DFT results

With RPBE//rev-vdW-DF2, we obtain for the reaction CCCHCO* → CHCC* + CO* on Rh(100) an energy barrier for the surface reaction from the adsorbed initial state of 0.49 eV.
Calculations on the dissociation of adsorbed NH into adsorbed H and N on NH-covered Ru(10-15) (precoverage 8.9 nm⁻²) (A = 1.35 nm²) with rev-vdW-DF2 (remark: this method missed its lab check on clean surfaces' barriers; the layer rearranges into a higher form than its reference, and a lower one may exist) yield an energy barrier for the surface reaction from the adsorbed initial state of 0.90 eV, a reverse barrier height, Eb,rev, from products at infinite separation on the surface of 0.90 eV and a ΔETS relative to the clean surface (gas-phase reference for both) of 0.73 eV.
With r2SCAN+rVV10//rev-vdW-DF2, we obtain for the decomposition of surface-bound CH3 to surface-bound CH2 and hydrogen adatom on Ir(100) (remark: the same calculation in rev-vdW-DF2 missed its lab check) an energy barrier for the surface reaction from the adsorbed initial state of 0.12 eV.
Calculations on the Mo(N(CH3)2)4* → Mo(N(CH3)2)3* + N(CH3)2* step on Si-covered Mo(110) (11.4 Si atoms per nm²) (A = 1.75 nm²) with RPBE//rev-vdW-DF2 (remark: includes a transfer of charge that depends on the cell, and is probably overstated; the surface itself rearranges; DFT didn't follow the whole path) yield an energy barrier for the surface reaction from the adsorbed initial state of 1.29 eV.
With RPBE//rev-vdW-DF2, we obtain for the reaction AlH(N(CH3)2)2* → Al(N(CH3)2)2* + H* on Al/Ru-terminated RuAl(110) (remark: the top lies below the separated reactants or products) an energy barrier for the surface reaction from the adsorbed initial state of 0.14 eV and a transition-state level on the energy profile, with the gas-phase reactant as zero of -1.64 eV.